First-principles data

CH2OH adsorbed on Ir(111) by r2SCAN+rVV10//rev-vdW-DF2 (remark: the same calculation in rev-vdW-DF2 missed its lab check) -> formation energy (against CH4(g), H2O(g) and H2(g)) 0.68 eV
gas-phase abstraction Cu(iPr-amd) + H → Cu(CH3CH(CH3)NC(CH3)NC(CH3)CH3) + H2, iPr-amd: N,N'-diisopropylacetamidinate by PW6B95-D3(BJ)//ωB97X-D3(BJ) (remark: the same calculation in ωB97M-V missed its lab check on activation energies) -> activation enthalpy at 298 K (from separated reactants, doublet path) -88.4 kJ/mol
Mo5Si3 (No. 140), silicon-site vacancy, site of multiplicity 8 and site symmetry m.2m by r2SCAN meta-GGA -> relaxation volume (128-site supercell) -5.0 Å³
C2H4 adsorbate on β-phase Si3N4(0001) with 6.0 F and 6.0 NH per nm², molecular adsorption, coverage 0.67 nm⁻² by r2SCAN+rVV10 (remark: not checked against measurements) -> adsorption energy (negative if bound) -0.28 eV